Calculated properties

hexagonal TaWSe₂S₂ (space group P6̄m2) / r²SCAN / ΔE vs. competing phases 18 meV per atom / DOS at the Fermi level 0.45 per eV per atom
trigonal BaZnO₂ (space group P3₁21) / DD-r2SCANH with spin-orbit coupling / calculated electronic band gap 5.0 eV
orthorhombic ErSeI (space group Pmmn) / vdW-DF-cx / volume 34 Å3/atom
orthorhombic Mn₃RuOs (space group Imm2) / r²SCAN / maximum on-site magnetic moment 3.40 Bohr magnetons / saturation magnetisation μ_0M_s 0.00 T / magnitude of the spin polarization at the Fermi level 0.0 % / E(lowest non-FM order) − E(FM) -351 meV per magnetic atom